r²SCAN gives CaN7 [R-3m] a crystal density of 1.34 g cm⁻³, an E$_{compound}$ − E$_{competing}$ phases of 81 meV/atom, a cohesive energy of 4.62 eV per atom and an electronic density of states at the Fermi level N(E$_{F}$) of 0.41 per eV per atom.
GGA-PBEsol predicts that Mg2CdF6 [P-31m] has a crystal density of 4.14 g cm⁻³.
r²SCAN predicts that rhombohedral CsBe$_{2}$ScAl$_{6}$V$_{2}$O$_{18}$ [R$\bar{3}$m] has a crystal density of 3.61 g cm⁻³, an E$_{compound}$ − E$_{competing}$ phases of 40 meV/atom and a cohesive energy of 6.22 eV per atom.
r²SCAN predicts that CsRbCa2HfNb2O10 [P21/c] has a crystal density of 5.49 g cm⁻³, an E$_{compound}$ − E$_{competing}$ phases of 2 meV/atom and a cohesive energy of 6.20 eV per atom.